With DFT (r2SCAN), we obtain for an O atom (bonded to 2 In and 2 Zn; 2.47 Å from the defect) at an O vacancy holding one H (charge -1; as H on metal; the missing O was bonded to 2 In and 2 Zn; nearest metals Zn at 1.9 Å, In at 2.1 Å, Zn at 2.4 Å, In at 2.5 Å and Zn at 2.9 Å) in amorphous In-Zn oxide (In:Zn = 1:2) (remark: not checked against measurements; a learned potential made the glass; it may ionize in a larger cell; metals trap two of the electrons, and in HSE06 such forms are almost never as stable as charge +1; includes a lasting rearrangement of the glass; without the cell's charged background, about 0.2 eV higher per unit of positive charge; with the core hole its sign may differ) an O 1s BE shift (initial state only) vs. mean O BE of the defect-free film of -0.21 eV and an O 1s binding energy shift in the initial-state approximation, relative to the same atom without the defect of -0.07 eV. Calculations on an O atom (bonded to 2 In and 1 Ga; 3.40 Å from the defect) at an O vacancy (charge +2; the missing O was bonded to 1 In and 2 Ga; nearest metals Ga at 1.8 Å, In at 1.9 Å, Ga at 2.9 Å, Ga at 3.2 Å and In at 3.7 Å) in In-Ga-O in the amorphous phase (In:Ga at. ratio 1:1) with DFT (r2SCAN) (remark: not checked against measurements; a learned potential made the glass; without the cell's charged background, about 0.2 eV higher per unit of positive charge; with the core hole its sign may differ) yield an O 1s BE shift (initial state only) vs. mean O BE of the defect-free film of -0.12 eV and an O 1s binding energy shift in the initial-state approximation, relative to the same atom without the defect of -0.18 eV. Calculations on an O atom (bonded to 2 In and 2 Zn; 3.45 Å from the defect) at an O vacancy holding one H (charge +1; as H on metal; the missing O was bonded to 1 In and 3 Zn; nearest metals In at 1.8 Å, Zn at 2.1 Å, Zn at 2.3 Å, Zn at 3.1 Å and Zn at 3.3 Å) in In-Zn-O in the amorphous phase (In:Zn at. ratio 1:1) with DFT (r2SCAN) (remark: not checked against measurements; a learned potential made the glass; includes a lasting rearrangement of the glass; without the cell's charged background, about 0.2 eV higher per unit of positive charge; with the core hole its sign may differ) yield an O 1s BE shift (initial state only) vs. mean O BE of the defect-free film of 0.33 eV and an O 1s binding energy shift in the initial-state approximation, relative to the same atom without the defect of 0.01 eV. Calculations on an O atom (bonded to 4 In; 2.81 Å from the defect) at an O vacancy (charge +2; the missing O was bonded to 4 In; nearest metals In at 1.8 Å, In at 2.3 Å, In at 2.5 Å, In at 2.8 Å and Ga at 3.5 Å) in In-Ga-O in the amorphous phase (In:Ga at. ratio 2:1) with DFT (r2SCAN) (remark: not checked against measurements; a learned potential made the glass; includes a lasting rearrangement of the glass; without the cell's charged background, about 0.2 eV higher per unit of positive charge; with the core hole its sign may differ) yield an O 1s BE shift (initial state only) vs. mean O BE of the defect-free film of 0.49 eV and an O 1s binding energy shift in the initial-state approximation, relative to the same atom without the defect of 0.40 eV. Calculations on an O atom (bonded to 1 Ga and 2 Zn; 3.24 Å from the defect) at an O vacancy (charge 0; the missing O was bonded to 1 In and 2 Ga; nearest metals Ga at 1.6 Å, Ga at 1.6 Å, In at 2.9 Å, Ga at 3.1 Å and Zn at 3.1 Å) in amorphous multicomponent oxide with In, Ga and Zn cations in a mole ratio of 1:2:1 with DFT (r2SCAN) (remark: not checked against measurements; a learned potential made the glass; with the core hole its sign may differ) yield an O 1s BE shift (initial state only) vs. mean O BE of the defect-free film of -0.41 eV and an O 1s binding energy shift in the initial-state approximation, relative to the same atom without the defect of -0.17 eV. With DFT (r2SCAN), we obtain for an O atom (bonded to 3 Ga; 2.84 Å from the defect) at an O vacancy holding two H (charge 0; as two H on metals; the missing O was bonded to 3 Ga; nearest metals Ga at 1.8 Å, Ga at 2.1 Å, Ga at 2.2 Å, Zn at 3.4 Å and Ga at 3.5 Å) in Ga-Zn-O in the amorphous phase (Ga:Zn at. ratio 2:1) (remark: not checked against measurements; a learned potential made the glass; with the core hole its sign may differ) an O 1s BE shift (initial state only) vs. mean O BE of the defect-free film of 0.01 eV and an O 1s binding energy shift in the initial-state approximation, relative to the same atom without the defect of -0.36 eV. Calculations on an O atom (bonded to 2 Ga and 1 Zn; 2.93 Å from the defect) at interstitial H (charge -1; as H on metal; nearest metals In at 1.7 Å, Ga at 2.6 Å, In at 2.7 Å, Ga at 2.8 Å and Zn at 2.8 Å) in amorphous multicomponent oxide with In, Ga and Zn cations in a mole ratio of 1:4:1 with DFT (r2SCAN) (remark: not checked against measurements; a learned potential made the glass; usually not the lowest form at this charge; without the cell's charged background, about 0.2 eV higher per unit of positive charge; with the core hole its sign may differ) yield an O 1s BE shift (initial state only) vs. mean O BE of the defect-free film of 0.07 eV and an O 1s binding energy shift in the initial-state approximation, relative to the same atom without the defect of -0.29 eV. Calculations on an O atom (neighbours Zn at 1.95 Å (which has 4 O), Zn at 1.96 Å (4 O), Zn at 2.01 Å (4 O), Zn at 2.07 Å (4 O)) in Ga-Zn-O in the amorphous phase (Ga:Zn at. ratio 1:5) (pristine structure from quench run 6) with DFT (r2SCAN) (remark: not checked against measurements; a learned potential made the glass) yield an O 1s BE shift (initial state only) vs. mean O BE of the defect-free film of -0.02 eV.